Simulation summary

Formula & Case & Functional & Remark & Shortest Co–Si bond [angstrom] & Maximum Co–Si bond length [angstrom] & Co–C bond length to the adsorbate [angstrom] \\
\hline
bare CoSi2(111), ending in a Si-Co-Si trilayer & surface Co atom (bonded to 7 Si, and to C of the adsorbate; 1.2 Å below the adsorbate-free surface's top heavy atom) beside intact adsorbed W(CO)6, coverage 0.91 per nm² & r2SCAN+rVV10 & partly dissociated, with a bond stretched by over 18%; at best metastable, as a reacted form is lower & 2.19 & 2.42 & 2.01 \\